First-principles data

Formula & Case & Theory & Remark & Result \\
\hline
gaseous Sn(NH2)4 & - & PBE0-D3(BJ) & - & Sn-N distance (centre to ligand) 2.022 Å; intrinsic atomic orbital charge on the central Sn 1.55 e; Bader charge on the central Sn 2.17 e \\
gaseous Sn(NMe2)4 & name: tetrakis(dimethylamido)tin (TDMASn) & ωB97X-D3(BJ) & - & Sn-N distance (center to ligand) 2.011 Å; smallest N-Sn-N angle 105 degrees; largest N-Sn-N angle 118 degrees \\
gaseous Sn(NMe2)2 & - & PBE0-D3(BJ) & - & Sn-N distance (centre to ligand) 2.044 Å; intrinsic atomic orbital charge on the central Sn 0.67 e; Bader charge on the central Sn 1.09 e \\
first transition state in the aqueous cleavage of the Sn-N bond of Sn(OH)3-NHSn(OH)3 (a cluster model of the oxidised surface of a nitride of Sn) by HF & 3 further explicit waters, etchant at 1 mol/L, a path on which the metal first binds the new group; at this point: Sn-F forms, Sn-O breaks and H transfer & B3LYP-D4/C-PCM & - & Sn-N distance (bond to the leaving group) 2.114 Å; magnitude of the imaginary frequency 94 cm-1; Sn-F distance (forming bond) 2.626 Å; angle between the forming bond and the bond to the leaving group 73 degrees \\
first intermediate in the aqueous cleavage of the Sn-N bond of Sn(OH)3-NHSn(OH)3 (a cluster model of the oxidised surface of a nitride of Sn) by HF2⁻ & 3 further explicit waters, etchant at 1 mol/L, a path on which the metal first binds the new group; at this point: with the bond whole and a new group other than water on the metal & B3LYP-D4/C-PCM & - & Sn-N distance (bond to the leaving group) 2.196 Å; Sn-F distance (new bond) 2.036 Å; angle between the new bond and the bond to the leaving group 172 degrees \\
first transition state in the aqueous cleavage of the Sn-N bond of Sn(OH)3-NHSn(OH)3 (a cluster model of the oxidised surface of a nitride of Sn) by H2O2 (keeping its O-O bond) & 3 further explicit waters, etchant at 1 mol/L, a path on which the metal first binds the new group; at this point: Sn-O forms, Sn-O breaks and H transfer & B3LYP-D4/C-PCM & - & Sn-N distance (bond to the leaving group) 2.152 Å; magnitude of the imaginary frequency 138 cm-1; Sn-O distance (forming bond) 2.674 Å; angle between the forming bond and the bond to the leaving group 80 degrees \\
gaseous Sn(NH2)3⁺ & singlet, cation of: triamidotin & ωB97X-D3(BJ) & a structure keeps a stray imaginary mode & Sn-N distance (center to ligand) 1.924 Å; N-Sn-N angle 120 degrees \\
gaseous Sn(NH2)⁻ & triplet, anion of: amidotin & ωB97X-D3(BJ) & - & Sn-N distance 2.152 Å \\